Ti on Hf's site in monoclinic HfO2 (P21/c) (net spin 1 μB at charge -1 and 2 μB at charge -2) was studied in HSE06 + one-dimensional multiphonon theory (remark: such values missed their lab check badly, and real capture can be far faster), where its direct multiphonon capture cross-section at 300 K (electron capture at charge -1) equals 2.1e-17 cm², its direct multiphonon capture cross-section at 150 K (electron capture at charge -1) equals 4e-18 cm², its direct multiphonon capture cross-section at 450 K (electron capture at charge -1) equals 4.8e-17 cm², its direct multiphonon capture coefficient at 300 K (electron capture at charge -1) equals 1.9e-10 cm³/s and its activation energy of the capture cross-section near 300 K (electron capture at charge -1) equals 0.06 eV.
Within PBEsol, wurtzite GaN with B on 12.5% of the cation sites (stress-free, one quasi-random Ga42B6N48 cell, single domain) (remark: not checked against measurements) is found to have a piezoelectric constant e31 of -0.34 C/m², a piezoelectric constant e15 of -0.21 C/m² and a piezoelectric constant e31,f of a clamped film of -0.45 C/m².
Within B3LYP-D4/C-PCM, the first intermediate in the aqueous cleavage of the Si-O bond of SiF2-O in the ring SiF2O(SiH2O)4 (a cluster model of SiO2) by F⁻ (3 further explicit waters, etchant at 1 mol/L, associative path; at this point: adduct) is found to have a Si-O distance (bond to the leaving group) of 1.657 Å.
The reaction [C4H9S]* + MoCl5 → Cl* + [C4H9S]MoCl4 at a full inhibitor layer of butanethiol (bound by BuSH → C4H9S* + ½ H2; 6.1 per nm²), less one molecule per cell, on clean Cu(111) (lateral cell area 1.48 nm², under 10 Pa of gas) was studied in transition-state theory on optB88-vdW//r2SCAN+rVV10 (remark: not checked against measurements; each molecule is taken to wait as the bound ion; from a constrained structure, not a true saddle; the adsorbed precursor is ionized, so this holds only at about one per cell; the top may be a constrained point on the way into the layer; with estimated vibrations), where its Arrhenius activation energy of the reaction from the adsorbed state (400 °C) equals 0.57 eV and its log10 of the rate constant of the reaction from the adsorbed state in s⁻¹ (400 °C) equals 7.9.
Within scalar-relativistic r2SCAN, an isolated neutral F–Co atom pair (lowest-energy state found, classical scattering from the repulsive branch, F incident on Co at rest, as a function of laboratory energy) (remark: not checked against measurements) is found to have a nuclear stopping cross section (at 132 eV) of 108 eV Å², a nuclear stopping cross section (at 397 eV) of 184 eV Å², a nuclear stopping cross section (at 1322 eV) of 304 eV Å² and a nuclear stopping cross section (at 3967 eV) of 415 eV Å².
Within CCSD(T)//ωB97X-D3(BJ), the insertion channel of the gas-phase SiCl₂ + MoOCl₄ reaction leading to MoO(SiCl₃)Cl₃ (remark: the same calculation in ωB97M-V missed its lab check on transition metals' reaction enthalpies) is found to have a reaction enthalpy at 298 K of -196.7 kJ/mol.
gaseous ZnEt(NiPr2) (name: (diisopropylamido)(ethyl)zinc) was studied in r2SCAN-D4//ωB97X-D3(BJ) (remark: not checked against measurements; the ion is at best metastable), where its adiabatic electron affinity equals -0.31 eV and its anion vertical detachment energy equals 0.48 eV.
Within harmonic transition-state theory on r2SCAN+rVV10//rev-vdW-DF2, the reaction cyclo[C(CH2CH3)(O)CHCCHCH]* + O* → cyclo[C(CH2CH3)(O)CCCHCH]* + OH* on Rh(211) (remark: the same calculation in rev-vdW-DF2 missed its lab check on barriers; the slab's lower magnetic state isn't used) is found to have a log10 of the forward rate constant in s⁻¹ (200 °C, per site at unit coverages) of 3.4, a log10 of the forward rate constant in s⁻¹ (300 °C, per site at unit coverages) of 5.1, a log10 of the forward rate constant in s⁻¹ (400 °C, per site at unit coverages) of 6.3 and a log10 of the backward rate constant in s⁻¹ (300 °C, per site at unit coverages) of 1.1.
Within ωB97M-V//ωB97X-D3(BJ), the gas-phase dissociative ionization e⁻ + Hf(NMe2)2 → Hf(NMe2) + NMe2⁺ + 2 e⁻ (remark: not checked against measurements; a ground state's spin is unsure; the ion is taken intact, though it has a lower isomer) is found to have a thermochemical threshold energy at 0 K of 12.71 eV.
gaseous GeH2(NCMe) (name: (acetonitrile)dihydridogermanium) was studied in ωB97M-V without VV10//ωB97X-D3(BJ), where its dipole moment equals 7.07 D.
ZrO₂ with the monoclinic P21/c structure, Sr acceptors on 3.12% of the cation sublattice, O-site vacancies (1.56%) providing charge compensation (epitaxially strained to the (001) plane of the polar phase at 0% biaxial strain, in its own lowest-energy orientation, single Zr₃₁SrO₆₃ SQS) was studied in r2SCAN+rVV10, where its monoclinic angle equals 98.4 degrees, its volume per cation site equals 35.00 Å³ and its mean in-plane stress (positive if tensile) equals -0.9 GPa.
a free-standing (0001) film of 10 cation layers cut from wurtzite (P63mc) GaN (2×2 cell, with 3 × (OH⁻ added on the positive face and H⁺ added on the negative face) per 35 Å² cell) was studied in r2SCAN+rVV10 (remark: not checked against measurements), where its effective coordination number in cation layer 7 (counted from the polarization's positive face) equals 4.0, its effective coordination number in cation layer 8 (counted from the polarization's positive face) equals 4.0, its effective coordination number in cation layer 9 (counted from the polarization's positive face) equals 4.0 and its effective coordination number in cation layer 10 (counted from the polarization's positive face) equals 4.0.
Within HSE06+rVV10 on r2SCAN+rVV10 geometries, single Pt atom on freestanding monolayer 1H-MoS₂ with a V_Mo defect (adsorption site, 80-atom periodic sheet) is found to have a highest filled level relative to the vacuum (on the atom's side) of -5.68 eV and a lowest empty level relative to the vacuum (on the atom's side) of -4.83 eV.
A Cl atom (in Cl3Ge; bonded to Ge, and to Al of the surface; one of 2 alike) of reacted GeCl4 (split into Cl3Ge (on Al and Ni) and Cl (on Al and Ni)) on clean (110) surface of NiAl (adsorbed at a surface density of 1.08 × 10¹⁴ per cm²) was studied in RPBE ΔSCF on r2SCAN+rVV10 geometries (remark: its lab check passed, but had no case like this; other products may be lower), where its core-level Cl 2p3/2 binding energy (from the Fermi level, calibrated to one measured line) equals 198.70 eV.
SrAlSi (P-6m2) (r2SCAN structure) was studied in r2SCAN+SOC, where its product ρλ of resistivity and mean free path (constant mean free path, along a) equals 17.1 ×10⁻¹⁶ Ω m², its product ρλ of resistivity and mean free path (constant mean free path, along c) equals 28.7 ×10⁻¹⁶ Ω m² and its product ρλ of resistivity and mean free path (constant mean free path, from the conductivity's mean over directions) equals 19.8 ×10⁻¹⁶ Ω m².
HCl adsorption on Si₀.₅Ge₀.₅(100), each dimer OH-terminated at Si and H-terminated at Ge, in an alternating (zigzag) arrangement along the row (not dissociated, surface concentration 0.82E14 cm-2) was studied in rev-vdW-DF2//r2SCAN+rVV10 (remark: not checked against measurements; one random arrangement of the alloy), where its adsorption energy (negative if bound) equals -0.48 eV.